DFT results

Calculations on ordered PbZr0.5Ti0.5O3 in No. 99 with vdW-DF-C09 yield an energy of formation of -2.69 eV per atom.
Calculations on Si2C3 in No. 119 (uniaxial ε_[001] = +2.4%, ε⊥ = 0) with PBEsol yield a theoretical band gap of 0.89 eV.